Calculated properties

When Mn→Rh substitution (Mn in place of Rh) at the Σ3 (111)[1-10] symmetric tilt GB in CsCl-structure RhAl (most compressed Rh substitutional site, solute coverage 1/0.61 nm⁻²) is calculated with r2SCAN (remark: not checked against measurements; the solute relaxes over 1 Å off that site), the impurity segregation energy with respect to a substitutional lattice site in bulk RhAl (negative if bound) is -0.36 eV.